r2SCAN run on low-density a-InGaZnO4 (ρ = 5.53 g/cm³), In atom (neighbours O at 2.07, 2.08, 2.09, 2.23, 2.27 and 2.49 Å; nearest metal Zn at 3.05 Å; 4.7 Å from the defect) at an O vacancy (charge +1; the missing O was bonded to 1 In, 1 Ga and 2 Zn; nearest metals Ga at 1.8 Å, Zn at 2.0 Å, In at 2.3 Å, Zn at 2.6 Å and Ga at 3.5 Å) (remark: not checked against measurements; a learned potential made the glass; this method's Ga and In couplings were 30 to 70% too small in two measured radicals; the isotropic part lacks core polarization; this form is never the stable one in HSE06) finished: isotropic ¹¹⁵In hyperfine coupling = 103 MHz, principal ¹¹⁵In hyperfine value (smallest in size) = 101 MHz, principal ¹¹⁵In hyperfine value (middle in size) = 101 MHz, principal ¹¹⁵In hyperfine value (largest in size) = 108 MHz
HSE06 on r2SCAN geometries run on amorphous 3:2:1 indium-gallium-zinc oxide, In atom (neighbours O at 2.13, 2.16, 2.16 and 2.26 Å; H at 2.32 Å; nearest metal In at 3.20 Å; 2.0 Å from the defect) at an O vacancy holding one H (charge 0; as H on metal; the missing O was bonded to 3 In; nearest metals In at 2.0 Å, In at 2.3 Å, In at 2.5 Å, In at 3.0 Å and In at 3.5 Å) (remark: not checked against measurements; a learned potential made the glass; it may ionize in a larger cell; this method's Ga and In couplings were 30 to 70% too small in two measured radicals; the isotropic part lacks core polarization; this form is never the stable one in HSE06) finished: isotropic ¹¹⁵In hyperfine coupling = 1704 MHz, principal ¹¹⁵In hyperfine value (smallest in size) = 1664 MHz, principal ¹¹⁵In hyperfine value (middle in size) = 1669 MHz, principal ¹¹⁵In hyperfine value (largest in size) = 1778 MHz
r2SCAN run on a-In-Ga-O (cation ratio In:Ga = 1:1), In atom (neighbours O at 2.04, 2.07, 2.09 and 2.10 Å; nearest metal Ga at 3.17 Å; 2.56 Å from the defect) at an O vacancy (charge +1; the missing O was bonded to 3 In and 1 Ga; nearest metals In at 1.9 Å, In at 2.1 Å, Ga at 2.4 Å, In at 2.6 Å and In at 3.8 Å) (remark: not checked against measurements; a learned potential made the glass; this method's Ga and In couplings were 30 to 70% too small in two measured radicals; the isotropic part lacks core polarization; this form is never the stable one in HSE06) finished: isotropic ¹¹⁵In hyperfine coupling = 94.0 MHz, principal ¹¹⁵In hyperfine value (smallest in size) = 88.0 MHz, principal ¹¹⁵In hyperfine value (middle in size) = 89.0 MHz, principal ¹¹⁵In hyperfine value (largest in size) = 104 MHz
LAK on r2SCAN geometries run on amorphous 3:1:1 indium-gallium-zinc oxide, In atom (neighbours O at 2.08, 2.13, 2.19, 2.22, 2.27 and 2.40 Å; nearest metal Ga at 3.08 Å; 4.6 Å from the defect) at an O vacancy holding two H (charge +1; as two H on metals; the missing O was bonded to 1 In and 3 Zn; nearest metals Zn at 2.0 Å, Zn at 2.1 Å, In at 2.2 Å, Zn at 2.8 Å and Zn at 3.3 Å) (remark: a learned potential made the glass; the structure isn't a minimum in HSE06; the isotropic part lacks core polarization; this form is never the stable one in HSE06) finished: isotropic ¹¹⁵In hyperfine coupling = -42.3 MHz, principal ¹¹⁵In hyperfine value (smallest in size) = -40.2 MHz, principal ¹¹⁵In hyperfine value (middle in size) = -43.2 MHz, principal ¹¹⁵In hyperfine value (largest in size) = -43.5 MHz
r2SCAN run on amorphous 5:1:3 indium-gallium-zinc oxide, In atom (neighbours O at 2.09, 2.10, 2.15, 2.15 and 2.27 Å; nearest metal Zn at 3.09 Å; 5.23 Å from the defect) at an O vacancy (charge +1; the missing O was bonded to 3 In and 1 Zn; nearest metals Zn at 1.8 Å, In at 2.2 Å, In at 2.3 Å, In at 2.5 Å and In at 3.6 Å) (remark: not checked against measurements; a learned potential made the glass; it may ionize in a larger cell; this method's Ga and In couplings were 30 to 70% too small in two measured radicals; the isotropic part lacks core polarization; this form is never the stable one in HSE06) finished: isotropic ¹¹⁵In hyperfine coupling = 90.1 MHz, principal ¹¹⁵In hyperfine value (smallest in size) = 88.9 MHz, principal ¹¹⁵In hyperfine value (middle in size) = 89.3 MHz, principal ¹¹⁵In hyperfine value (largest in size) = 92.1 MHz
HSE06 on r2SCAN geometries run on amorphous In-Ga-Zn oxide (In:Ga:Zn = 1:2:1), In atom (neighbours O at 2.08, 2.11, 2.13, 2.15 and 2.19 Å; nearest metal Ga at 3.14 Å; 5.27 Å from the defect) at an O vacancy (charge +1; the missing O was bonded to 2 Ga and 1 Zn; nearest metals Zn at 1.8 Å, Ga at 1.9 Å, Ga at 2.3 Å, Ga at 2.9 Å and Ga at 3.6 Å) (remark: not checked against measurements; a learned potential made the glass; this method's Ga and In couplings were 30 to 70% too small in two measured radicals; the isotropic part lacks core polarization; this form is never the stable one in HSE06) finished: isotropic ¹¹⁵In hyperfine coupling = 140 MHz, principal ¹¹⁵In hyperfine value (smallest in size) = 133 MHz, principal ¹¹⁵In hyperfine value (middle in size) = 134 MHz, principal ¹¹⁵In hyperfine value (largest in size) = 152 MHz